DFT results

When the reaction BuCHCH2 → C6H11* + H* (by C-H scission; BuCHCH2 = 1-hexene) on Cu(111) (clean surface) (0.88 nm² cell) is calculated with r2SCAN+rVV10 (remark: this method missed its lab check on barriers), the reaction barrier from the adsorbed state is 0.90 eV and the ΔETS (vs. separated reactants) is -0.05 eV.
When Co_Zn at the (111) intrinsic stacking fault in ZnSe [F-43m, no. 216] (charge 0) is calculated with PBEsol on r2SCAN geometries (remark: not checked against measurements), the segregation energy at the site closest to the fault plane (negative = bound) is 0.035 eV and the minimum segregation energy among sites near the fault, negative if attractive is 0.010 eV.
We ran rev-vdW-DF2 on r2SCAN+rVV10 geometries on single Pt atom on freestanding 1T-HfS2 monolayer with one S vacancy in the top S layer (remark: not checked against measurements) and found that its permeation barrier through the sheet from the upper side, relative to the adsorption site where the atom lands is 2.89 eV and its through-sheet diffusion barrier from below, starting at the landing site is 0.80 eV.
We ran ωB97M-V//ωB97X-D3(BJ) on gas-phase bond cleavage in TaFCl3⁻ yielding TaFCl2 + Cl⁻ (remark: not checked against measurements; spin-contaminated; a ground state's spin is unsure) and found that its reaction energy for dissociation at 0 K is 2.60 eV.
When an antiparallel Bi2Se3/InSe heterobilayer with AbbA AcBaC stacking (Bi2Se3 on top) (sites lettered from the bottom, anions in capitals, strained to a common lattice) is calculated with optB86b-vdW (remark: not checked against measurements; sensitive to the choice of valence shells), the energy relative to AbbA BaCbA stacking is 91.46 meV per unit cell and the spacing of the atomic planes bounding the van der Waals gap is 3.659 Å.
When the addition reaction MoOCl4 + CH3OH → Mo(CH3O)(OH)Cl4 in the gas phase is calculated with r2SCAN-D4//ωB97X-D3(BJ) (remark: not checked against measurements), the enthalpy change of the reaction at 298 K is -15.5 kJ/mol.
When anatase TiO2:Sc,V (1 Sc and 1 V at Ti sites, 8-formula-unit cell) (lowest arrangement found, stress-free, space group P-42m) is calculated with HSE06 on r2SCAN+rVV10 geometries (remark: not checked against measurements), the calculated VBM–CBM gap is 3.28 eV.
We ran DFT (r2SCAN) on interstitial H in amorphous In-Ga-Zn oxide (In:Ga:Zn = 1:3:2) (charge 0, with H bonded to Zn at 1.94 Å, In at 2.17 Å, and 2.21 Å from the nearest O) (remark: a learned potential made the glass) and found that its net atomic charge of H from Bader analysis is -0.13 e.
We ran CCSD(T)//ωB97X-D3(BJ) on the vapor-phase conversion of MoCl4 into MoH(OH)Cl4 via H2O oxidative addition (remark: the same calculation in ωB97M-V missed its lab check on activation energies; its basis overbinds saddles with such heavy atoms, so the barrier is probably too low) and found that its activation enthalpy at 298 K relative to the separated reactants on the singlet surface is 193.2 kJ/mol.
When an O atom (bonded to 1 In, 2 Ga and 1 Zn; to 2 Ga and 1 Zn without the defect; 2.77 Å from the defect) at an O vacancy (charge +2; the missing O was bonded to 2 In and 1 Zn; nearest metals In at 2.0 Å, In at 2.1 Å, Zn at 2.3 Å, Ga at 3.1 Å and Zn at 3.2 Å) in amorphous InGaZnO4 of low density (5.24 g/cm³) is calculated with DFT (r2SCAN) (remark: not checked against measurements; a learned potential made the glass; includes a lasting rearrangement of the glass; without the cell's charged background, about 0.2 eV higher per unit of positive charge; with the core hole its sign may differ), the initial-state contribution to the O 1s binding energy shift from the average over O atoms in the defect-free film is 0.97 eV and the O 1s binding energy shift without final-state effects, relative to the same atom in the absence of the defect is 0.69 eV.
We ran r2SCAN on HSE06 geometries on P(Si) in sinoite (Si2N2O) (charge 0, spin 1/2, about C1 symmetry, nucleus: P with 1 O at 1.69 Å and 3 N at 1.70 to 1.81 Å, part of the defect and with the most spin) (remark: this charge is never the stable one; the isotropic part lacks core polarization) and found that its isotropic hfcc a(³¹P) is 3175 MHz and its ³¹P dipolar HFC A_dip (A∥ = A_iso + 2A_dip) is 123 MHz.
When the gas-phase reaction WO2Et2 → WO2HEt + C2H4 is calculated with PBE0-D3(BJ) (remark: not checked against measurements), the reaction enthalpy ΔHr at T = 298 K is 141.7 kJ/mol and the reaction entropy at a temperature of 298 K and a pressure of 1 bar is 140 J/(mol K).
When CaZn2 [P63/mmc] (r2SCAN structure) is calculated with HSE06 + Boltzmann transport with a constant mean free path (remark: the same calculation in r2SCAN missed its lab check), the initial slope dρ_H/dB of the ordinary Hall resistivity for B ∥ a at 295 K (negative if electron-like) is 2.80 ×10⁻¹⁰ m³/C, the ordinary Hall coefficient R0 in the low-field limit (T = 295 K, H ∥ c, negative for electrons) is 1.08 ×10⁻¹⁰ m³/C and the ordinary Hall coefficient R0 in the weak-field limit at 295 K, averaged over directions (negative for electron-like carriers) is 2.23 ×10⁻¹⁰ m³/C.
When the reaction N-H* + SiH2(NEt2)2 → N-SiH2(NEt2)* + HNEt2 (SiH2(NEt2)2 = bis(diethylamino)silane) on amorphous Si3N4 with 4.3×10¹⁴ cm⁻² NH2 and 4.3×10¹⁴ cm⁻² NH (2.33 nm² cell, gas at 10 Pa) is calculated with transition-state theory on rev-vdW-DF2//r2SCAN+rVV10 (remark: this method missed its lab check on sticking probabilities; its edge-sharing tetrahedra may be unusually reactive; one patch of a glass that a learned potential made; the slab has a lower form), the Arrhenius parameter Ea for the rate constant from the adsorbed state at 250 °C is 1.22 eV, the log10(k/s⁻¹) from the adsorbed state at 250 °C is -0.2, the log10 of the reverse rate constant in s⁻¹ at 250 °C is -1.8 and the log10 of the reaction probability per impingement at T = 250 °C is -12.4.
When the loss of one F atom from adsorbed MoOF2 to the Mo(321) surface, leaving MoOF* and F* is calculated with r2SCAN+rVV10//rev-vdW-DF2 (remark: the same calculation in rev-vdW-DF2 missed its lab check; no saddle was found on the path), the energy barrier of the proposed pathway from the adsorbed reactant is 0.14 eV.
We ran r2SCAN+rVV10 on the (100) surface of non-polar orthorhombic (Pbcn) Hf0.5Zr0.5O2 (with water at a chemical potential of -1.5 eV from a free molecule's energy at 0 K, lowest termination found) (remark: this method missed its lab check) and found that its surface energy is 1.60 J/m².
We ran CCSD(T)//ωB97X-D3(BJ) on gaseous Hf(NH2)2(NMe2) (name: diamido(dimethylamido)hafnium) (remark: not checked against measurements) and found that its vertical ionization energy is 5.73 eV, its first adiabatic ionization energy is 5.64 eV, its vertical first electron affinity is 0.28 eV, its adiabatic electron affinity is 0.41 eV and its vertical detachment energy of the anion is 0.61 eV.
We ran HSE06 on r2SCAN geometries on an In atom (neighbours O at 2.08, 2.09, 2.22 and 2.27 Å; nearest metal Zn at 2.97 Å; 1.92 Å from the defect) with the most spin in its sphere at an O vacancy holding one H (charge 0; as H on metal; the missing O was bonded to 1 In and 3 Zn; nearest metals In at 1.9 Å, Zn at 1.9 Å, In at 2.4 Å, In at 2.6 Å and Zn at 3.2 Å) in In-Zn-O in the amorphous phase (In:Zn at. ratio 1:2) (remark: not checked against measurements; a learned potential made the glass; it may ionize in a larger cell; this method's Ga and In couplings were 30 to 70% too small in two measured radicals; the isotropic part lacks core polarization; this form is never the stable one in HSE06) and found that its ¹¹⁵In Fermi contact hyperfine coupling is 1998 MHz, its ¹¹⁵In hyperfine coupling tensor principal component (smallest in magnitude) is 1942 MHz, its principal ¹¹⁵In hyperfine coupling constant of intermediate magnitude is 1950 MHz and its ¹¹⁵In hyperfine interaction along the principal axis of strongest coupling is 2102 MHz.
We ran LC-ωPBE-D3(BJ)/SMD//B3LYP-D4 on OH⁻-induced Si–O scission of Si(NH2)(OH)2-OSiH3 (SiON cluster model) in water (3 further explicit waters, etchant at 1 mol/L, associative path) (remark: this method missed its lab check; the change with temperature is unreliable) and found that its log10 k (Eyring, per bond, k in s⁻¹, 80 °C, 1 M etchant) is 4.6.
When Re on Mo's site in α-MoSi2 [I4/mmm] is calculated with RPBE (remark: not checked against measurements), the V_rel is -1.5 Å³, the rate of change of formation energy with (001) in-plane biaxial tensile strain is -3 meV/% and the strain derivative of the defect formation energy under uniaxial tension along [100] is -1 meV/%.
When Os(Hf) in baddeleyite-type HfO2 (net spin 3 μB at charge +1 and 2 μB at charge 0) is calculated with hybrid DFT (HSE06), the mass-weighted lattice relaxation ΔQ between the +1 and 0 charge states is 1.62 amu^½ Å and the largest atom displacement on changing charge state, +1/0 is 0.13 Å.
When aqueous Si-Ge scission with HF as the etching species (SiH(SiH3)2-GeH3 cluster for SiGe) (3 further explicit waters, etchant at 1 mol/L, associative path) is calculated with ωB97M-V/SMD//B3LYP-D4 (remark: this method missed its lab check; the change with temperature is unreliable; ωB97M-V's barriers for Ge and SiGe are far above those from measured etch rates), the Gibbs energy of activation at 80 °C taken as the largest increase from the reactants or any preceding minimum is 115.2 kJ/mol and the log10 k (Eyring, per bond, k in s⁻¹, 80 °C, 1 M etchant) is -4.2.
We ran PBEsol on HSE06 geometries on N(Si) in zinc-blende SiGe (an ordered alloy, charge 0, spin 1/2, about Td symmetry, nucleus: Ge with 4 Si at 2.40 to 2.43 Å, 4.1 Å from the atom with the most spin, mean of 12 alike) (remark: the isotropic part lacks core polarization) and found that its isotropic ⁷³Ge hyperfine constant is -9.39 MHz and its b(⁷³Ge) (hyperfine tensor with A∥ = a + 2b) is -0.43 MHz.
When the appearance of I⁺ from gaseous SnI4 under electron impact (co-products: SnI3 + 2 e⁻) is calculated with r2SCAN-D4//ωB97X-D3(BJ) (remark: not checked against measurements), the thermochemical threshold at 0 K is 12.54 eV.